Computed values

[vdW-DF-cx] ordered Hf1.5Zr0.5CN (Pm), +1% uniaxial strain along [001]: density of states within about 0.2 eV of the Fermi level = 0.250 states/eV per atom